Computed values

[r2SCAN with a full core hole] non-crystalline In-Ga oxide of metal composition In:Ga = 1:5, O atom (neighbours Ga at 1.82 Å (which has 4 O), Ga at 1.97 Å (5 O), In at 2.19 Å (5 O)), defect-free, quenched sample 4, 1 eV broadening, energy scale calibrated to ZnO's measured peak (remark: not checked against measurements; a learned potential made the glass): peak absorption cross section at the oxygen K edge (1st peak out of 4) = 0.86 Mb, O K-edge XANES peak height (absolute cross section, 2nd of 4 peaks) = 1.10 Mb, oxygen K-edge X-ray absorption cross section at peak 3 of 4 = 0.73 Mb, O K-edge XAS intensity at the top of peak 4 of 4 (as a cross section) = 0.38 Mb
[r2SCAN with half a core hole] amorphous In-Ga-Zn oxide (In:Ga:Zn = 1:2:1), O atom (neighbours Ga at 1.94 Å (which has 5 O), Ga at 1.98 Å (5 O), Zn at 1.99 Å (4 O), Zn at 2.48 Å (4 O); 2.53 Å from the defect) at an O vacancy (charge 0; the missing O was bonded to 1 In and 2 Zn; nearest metals Zn at 1.6 Å, In at 1.6 Å, Zn at 1.9 Å, Ga at 3.4 Å and Ga at 3.6 Å), 1 eV broadening, energy scale calibrated to ZnO's measured peak (remark: not checked against measurements; a learned potential made the glass): peak absorption cross section at the oxygen K edge (1st peak out of 3) = 1.18 Mb, O K-edge XANES peak height (absolute cross section, 2nd of 3 peaks) = 0.66 Mb, oxygen K-edge X-ray absorption cross section at peak 3 of 3 = 0.63 Mb
[r2SCAN with a full core hole] non-crystalline In-Ga oxide of metal composition In:Ga = 1:2, O atom (neighbours Ga at 1.88 Å (which has 4 O), Ga at 1.94 Å (4 O), In at 2.23 Å (6 O), In at 2.31 Å (6 O)), defect-free, quenched sample 3, 1 eV broadening, energy scale calibrated to ZnO's measured peak (remark: not checked against measurements; a learned potential made the glass): peak absorption cross section at the oxygen K edge (1st peak out of 2) = 1.47 Mb, O K-edge XANES peak height (absolute cross section, 2nd of 2 peaks) = 1.02 Mb
[r2SCAN with a full core hole] amorphous InGaZnO4 of low density (5.24 g/cm³), O atom (neighbours Zn at 1.89 Å (which has 3 O), In at 2.11 Å (5 O), In at 2.17 Å (5 O); 2.7 Å from the defect) at an O vacancy (charge 0; the missing O was bonded to 2 Ga and 1 Zn; nearest metals Ga at 1.4 Å, Ga at 1.6 Å, Zn at 2.2 Å, Ga at 3.3 Å and In at 3.3 Å), 1 eV broadening, energy scale calibrated to ZnO's measured peak (remark: not checked against measurements; a learned potential made the glass): peak absorption cross section at the oxygen K edge (1st peak out of 2) = 1.19 Mb, O K-edge XANES peak height (absolute cross section, 2nd of 2 peaks) = 0.63 Mb
[LAK with a full core hole on r2SCAN geometries] non-crystalline Ga-Zn oxide of metal composition Ga:Zn = 2:1, O atom (neighbours Ga at 1.90 Å (which has 4 O), Ga at 1.91 Å (4 O), Ga at 1.93 Å (4 O); 2.78 Å from the defect) at an O vacancy (charge 0; the missing O was bonded to 2 Ga and 1 Zn; nearest metals Ga at 1.7 Å, Zn at 1.7 Å, Ga at 2.4 Å, Ga at 3.2 Å and Ga at 3.5 Å), 1 eV broadening, energy scale calibrated to ZnO's measured peak (remark: not checked against measurements; a learned potential made the glass): absorption cross-section at the only O K-edge peak = 1.36 Mb
[r2SCAN with half a core hole] non-crystalline In-Zn oxide of metal composition In:Zn = 5:1, O atom (neighbours In at 2.19 Å (which has 5 O), In at 2.22 Å (5 O), In at 2.23 Å (5 O), In at 2.44 Å (6 O)), defect-free, quenched sample 4, 1 eV broadening, energy scale calibrated to ZnO's measured peak (remark: not checked against measurements; a learned potential made the glass): absorption cross-section at the only O K-edge peak = 1.36 Mb
[LAK with a full core hole on r2SCAN geometries] non-crystalline In-Zn oxide of metal composition In:Zn = 1:1, O atom (neighbours Zn at 1.90 Å (which has 4 O), Zn at 1.91 Å (4 O), Zn at 1.94 Å (4 O), Zn at 2.36 Å (5 O)), defect-free, quenched sample 5, 1 eV broadening, energy scale calibrated to ZnO's measured peak (remark: not checked against measurements; a learned potential made the glass): peak absorption cross section at the oxygen K edge (1st peak out of 4) = 1.15 Mb, O K-edge XANES peak height (absolute cross section, 2nd of 4 peaks) = 0.71 Mb, oxygen K-edge X-ray absorption cross section at peak 3 of 4 = 0.51 Mb, O K-edge XAS intensity at the top of peak 4 of 4 (as a cross section) = 0.47 Mb
[r2SCAN with a full core hole] non-crystalline Ga-Zn oxide of metal composition Ga:Zn = 1:1, O atom (neighbours Ga at 1.83 Å (which has 4 O), Zn at 1.87 Å (4 O), Zn at 1.91 Å (4 O)), defect-free, quenched sample 3, 1 eV broadening, energy scale calibrated to ZnO's measured peak (remark: not checked against measurements; a learned potential made the glass): peak absorption cross section at the oxygen K edge (1st peak out of 3) = 1.18 Mb, O K-edge XANES peak height (absolute cross section, 2nd of 3 peaks) = 0.62 Mb, oxygen K-edge X-ray absorption cross section at peak 3 of 3 = 0.41 Mb
[r2SCAN with a full core hole] amorphous oxide with a metal composition of In:Ga:Zn = 5:1:6, O atom (neighbours Ga at 1.89 Å (which has 4 O), Zn at 1.96 Å (4 O), In at 2.24 Å (5 O), Zn at 2.27 Å (5 O)), defect-free, quenched sample 6, 1 eV broadening, energy scale calibrated to ZnO's measured peak (remark: not checked against measurements; a learned potential made the glass): absorption cross-section at the only O K-edge peak = 1.19 Mb
[r2SCAN with a full core hole] amorphous oxide with a metal composition of In:Ga:Zn = 3:2:1, O atom (neighbours Zn at 1.86 Å (which has 4 O), In at 2.07 Å (5 O), In at 2.09 Å (5 O); 1.98 Å from the defect) at an O vacancy (charge +2; the missing O was bonded to 2 In, 1 Ga and 1 Zn; nearest metals In at 2.5 Å, Zn at 2.5 Å, In at 2.6 Å, Ga at 3.1 Å and Ga at 3.1 Å), 1 eV broadening, energy scale calibrated to ZnO's measured peak (remark: not checked against measurements; a learned potential made the glass): peak absorption cross section at the oxygen K edge (1st peak out of 3) = 1.12 Mb, O K-edge XANES peak height (absolute cross section, 2nd of 3 peaks) = 0.98 Mb, oxygen K-edge X-ray absorption cross section at peak 3 of 3 = 0.34 Mb
[r2SCAN with a full core hole] non-crystalline Ga-Zn oxide of metal composition Ga:Zn = 5:1, O atom (neighbours Ga at 1.82 Å (which has 4 O), Ga at 1.90 Å (4 O), Zn at 2.03 Å (4 O)), defect-free, quenched sample 4, 1 eV broadening, energy scale calibrated to ZnO's measured peak (remark: not checked against measurements; a learned potential made the glass): peak absorption cross section at the oxygen K edge (1st peak out of 4) = 1.12 Mb, O K-edge XANES peak height (absolute cross section, 2nd of 4 peaks) = 1.05 Mb, oxygen K-edge X-ray absorption cross section at peak 3 of 4 = 0.81 Mb, O K-edge XAS intensity at the top of peak 4 of 4 (as a cross section) = 0.42 Mb